[r²SCAN] CsKOsO4 (I-4): mean electron mass = 3.61 electron masses
[r²SCAN] SrZnGa (P63/mmc): density of states within about 0.2 eV of the Fermi level = 0.713 states/eV per atom, Drude plasma energy (mean over directions) = 4.897 eV, Drude plasma energy (in the basal plane) = 4.653 eV, Drude plasma energy (along c) = 5.353 eV, resistivity times mean free path, ρλ (mean over directions) = 12.50 10⁻¹⁶ Ω m², resistivity times mean free path, ρλ (in the basal plane) = 14.18 10⁻¹⁶ Ω m²